First-principles data

When Bi substituting for Se (site 2 of 4) in TaW3Se8 in Pmm2 (12.5% Bi) is calculated with PBE+D3(BJ), the D(E) averaged from about 0.4 eV below to about 0.4 eV above E_F is 0.253 states/eV per atom.

We ran DFT-LDA on Ge_Si (6-fold site) in NbReSi in No. 189 (16.7% Ge) and found that its D(E) averaged from about 0.4 eV below to about 0.4 eV above E_F is 0.620 states/eV per atom.

When In_Sn in Ti2Sn in No. 194 (25% In) is calculated with revPBE, the D(E) averaged from about 0.4 eV below to about 0.4 eV above E_F is 1.012 states/eV per atom.

When H_O in CaPd3O4 in No. 223 (1 in 16) is calculated with MS2, the D(E) averaged from about 0.4 eV below to about 0.4 eV above E_F is 0.222 states/eV per atom.

We ran DFT (PBEsol) on C substituting for N in rock-salt ScN in Fm-3m (1 in 16) (remark: doubtful) and found that its D(E) averaged from about 0.4 eV below to about 0.4 eV above E_F is 0.127 states/eV per atom.

When N_O (site 1 of 6) in NbV3O8 in No. 25 (12.5% N) is calculated with DFT (PBEsol), the D(E) averaged from about 0.4 eV below to about 0.4 eV above E_F is 0.351 states/eV per atom, the spin polarization near the Fermi level is 19.60 %, the M_tot per cell is 0.752 μB and the largest local magnetic moment (spin contribution) is 0.451 μB.

When Sn_Ge^{0} (site 1 of 7) in Sn4Ge7Si in No. 156 (36-atom cell) is calculated with DFT (PBEsol), the D(E) averaged from about 0.4 eV below to about 0.4 eV above E_F is 0.163 states/eV per atom.

We ran DFT (PBE) on S_P (next to 3 Mo, 1 Ta and 2 W) in TaWMo2P4 in No. 38 (12.5% S) and found that its D(E) averaged from about 0.4 eV below to about 0.4 eV above E_F is 0.471 states/eV per atom.

We ran DFT-LDA on V_Hf^{0} (site 2 of 2) in HfZrS2Te2 in No. 6 (24-atom cell) and found that its D(E) averaged from about 0.4 eV below to about 0.4 eV above E_F is 0.318 states/eV per atom.

When Hg substituting for Ir in A15 Ti3Ir in Pm-3n (1 in 8) is calculated with DFT (PBE), the D(E) averaged from about 0.4 eV below to about 0.4 eV above E_F is 1.289 states/eV per atom.

When ordered Sn0.6Si0.4 in No. 166 is calculated with LAK, the D(E) averaged from about 0.4 eV below to about 0.4 eV above E_F is 0.037 states/eV per atom.

We ran DFT (PBE) on SrNb3O6 in R3m and found that its D(E) averaged from about 0.4 eV below to about 0.4 eV above E_F is 0.440 states/eV per atom.

When Zr_Pd^{0} (7-fold site) in ZrTiPd2Si4 in No. 6 (32-atom cell) is calculated with r2SCAN meta-GGA, the D(E) averaged from about 0.4 eV below to about 0.4 eV above E_F is 0.458 states/eV per atom.

When P_Al^{0} (next to 1 N) in GaAl3N3P in No. 156 (32-atom cell) is calculated with r2SCAN meta-GGA, the D(E) averaged from about 0.4 eV below to about 0.4 eV above E_F is 0.024 states/eV per atom.

When HfTaNbC3 in P3m1 is calculated with rev-vdW-DF2, the D(E) averaged from about 0.4 eV below to about 0.4 eV above E_F is 0.292 states/eV per atom.

We ran optB86b-vdW on P_Te (next to 3 Ti) in HfTiSe2Te2 in No. 156 (1 in 8) and found that its D(E) averaged from about 0.4 eV below to about 0.4 eV above E_F is 0.328 states/eV per atom.